DFT results

1. Mn4B6O12Te (I-43m), (310) surface: r²SCAN+U (remark: may be polar) surface energy per unit area 1.0 J m⁻²
2. V12Cu3Ga4AlN4 (R3), (11-20) surface: GGA-PBEsol surface energy per unit area 2.6 J m⁻²
3. BiCl8Sb (P2, #3), (110) slab: r²SCAN+rVV10 surface energy per unit area 0.1 J m⁻²
4. ordered CsSn0.5Ge0.5Cl3 (Fm-3m, #225), (311) slab: r2SCAN meta-GGA surface energy per unit area 0.1 J m⁻²
5. AgK4S4Tl (I222, #23), (100) slab: r2SCAN meta-GGA surface energy per unit area 0.3 J m⁻²
6. ordered Ba0.5Sr0.5AgBi (Pnnm, #58), (211) slab: r²SCAN+rVV10 surface energy per unit area 0.7 J m⁻²
7. As4Ga7GeNi12 (P1, #1), (021) slab, spin polarisation off: r2SCAN meta-GGA surface energy per unit area 1.4 J m⁻²
8. LiN3Si2 (Cc, #9), (13-3) slab: r2SCAN meta-GGA surface energy per unit area 2.3 J m⁻²
9. AgCu2S4Sb (I-42m, #121), (111) slab: r²SCAN+rVV10 surface energy per unit area 0.5 J m⁻²
10. CoSb2Sc6 (P-62m, #189), (11-21) slab, spin polarisation off: GGA-PBEsol surface energy per unit area 1.3 J m⁻²
11. NiO2Sr (Cmcm, #63), (111) slab, spin polarisation off: r²SCAN+U surface energy per unit area 1.1 J m⁻²
12. As2BaBi (C2/m, #12), (111) slab: r2SCAN meta-GGA surface energy per unit area 0.4 J m⁻²
13. In6Se11Tl8 (Cm, #8), (001) slab: r²SCAN+rVV10 surface energy per unit area 0.3 J m⁻²
14. Co2InTi (P63/mmc, #194), (11-22) slab: r2SCAN meta-GGA surface energy per unit area 1.8 J m⁻²
15. Ni3Pd4 (I4/mmm, #139), (001) slab: r2SCAN meta-GGA surface energy per unit area 1.6 J m⁻²
16. As2BaGe6In2 (P63/mmc, #194), (10-11) slab: r2SCAN meta-GGA surface energy per unit area 0.8 J m⁻²